Simulation summary

Task: estimate the DFT-LDA result for Sn substituting for Ga (site 6 of 6) in Ga3PAsSb (Pm) (1 in 12) (remark: doubtful: it includes the strain energy of another functional's geometry).
Answer: substitution energy E_sub 1.15 eV

Q: What does SG4 give for the (010) face of cesium thallium chloride (Cs2Tl3Cl5) (C2/m) (film 9.1 angstroms in thickness)?
A: The calculated VBM–CBM gap is 3.70 eV.

Q: What does WC give for neutral antisite Se on the Cd sublattice in pyrite-type CdSe2 (24-atom cell, Se-rich growth conditions) (remark: doubtful: it includes the strain energy of another functional's geometry)?
A: The formation energy is 1.63 eV.

Q: What does PBEsol+SOC give for a (100)-oriented intermetallic RhNi3 surface (I4/mmm) (film 3.5 angstroms in thickness)?
A: The vacuum work function is 5.09 eV.

Q: What does SevenNet-0 (machine-learned potential) give for a (010)-oriented ordered Ta0.6Nb0.4C surface (Immm) (film 4.4 angstroms in thickness)?
A: The γ_surf is 1.28 J m⁻².

Task: estimate the r2SCAN meta-GGA result for Li substituting for Cu in chalcopyrite CuInS2 (I-42d) (1 in 8).
Answer: substitution energy E_sub -1.93 eV

Task: estimate the r2SCAN+SOC result for the (100) face of calcium ruthenium carbide (CaRu2C2) (I4/mmm) (film 3.8 angstroms in thickness).
Answer: average DOS within approximately ±0.2 eV of the Fermi level 0.470 states/eV per atom

Q: What does DFT (PBEsol) give for intermetallic YRhGa (Pnma)?
A: The average DOS within approximately ±0.4 eV of the Fermi level is 0.597 states/eV per atom.

Task: estimate the TM result for a Bi-on-Sn substitution in intermetallic Au4Sn3 (I-43d) (1 in every 12 substituted).
Answer: average DOS within approximately ±0.4 eV of the Fermi level 0.371 states/eV per atom

Q: What does r2SCAN-L give for an ultrathin sheet of lithium cadmium iodide (LiCdI3) (C2/m) (2 monolayers)?
A: The calculated Eg^dir is 3.092 eV.

Q: What does HSE06 hybrid DFT give for a (010)-oriented intermetallic Pd4AuSn surface (C2/m) (film 7.9 angstroms in thickness)?
A: The vacuum work function is 4.71 eV.

Task: estimate the r2SCAN meta-GGA result for Tl substituting for Ga in Co2Ga2Ge (P-3m1) (1 in 12).
Answer: lattice parameter a 3.973 Å, unit-cell parameter c 4.968 Å, average distance from the impurity site to the 11 nearest atoms 2.782 Å and lattice volume change on a per-atom basis 2.277 %

Q: What does HSE06 hybrid DFT give for the (100) surface of V2MoB4 (Immm) (6.0 Å film)?
A: The vacuum work function is 4.64 eV.

Q: What does HSE06 hybrid DFT give for a (101)-oriented intermetallic La2Cu2Ga surface (P4/mbm) (film 7.0 angstroms in thickness)?
A: The calculated VBM–CBM gap is 0.00 eV.

Task: estimate the r2SCAN+rVV10+SOC result for intermetallic Ti6Rh7Al16 (Fm-3m).
Answer: average DOS within approximately ±0.4 eV of the Fermi level 0.533 states/eV per atom

Task: estimate the HSE06 hybrid DFT result for a (11-20)-oriented intermetallic SrMgPd4Sn2 surface (R-3m) (film 4.5 angstroms in thickness) (remark: doubtful: it includes the strain energy of another functional's geometry).
Answer: γ_surf 0.88 J m⁻²